Computed values

Within ωB97M-V/SMD//B3LYP-D4, the aqueous cleavage of the Ga-O bond of Ga(OH)2(H2O)-OIn(OH)2(H2O) (a cluster model of an oxide of In, Ga, Zn or Sn, such as IGZO or ITO) by HF2⁻ (3 further explicit waters, etchant at 1 mol/L, a path on which the metal first binds the new group) (remark: this method missed its lab check; the change with temperature is unreliable; rough, as its top isn't a saddle; the metal has fewer neighbors than in many solids, so may react far more easily than its film; the metal may hold too few waters; ωB97M-V's barriers on metals are below measured ones; forms with a further bridge, which can be much lower, were left out) is found to have an activation free energy at 80 °C (largest rise from the reactants or any earlier minimum) of 19.6 kJ/mol and a log10 k (Eyring, per bond, k in s⁻¹, 80 °C, 1 M etchant) of 10.0. Within DD-r²SCAN, Va_{O} in GaInO4Zn in P2/m, #10 (cation-ordered model, O sublattice site surrounded by 3 In + 1 Zn at 2.12 Å on average, spin moment 1 μB at charge +1 and 0 μB at charge 0, higher-energy local minimum at charge 0) (remark: one charge is never the lowest (negative U)) is found to have a ΔQ (+1/0) of 5.92 amu^½ Å and a maximum atomic displacement between charge states +1 and 0 of 0.61 angstrom.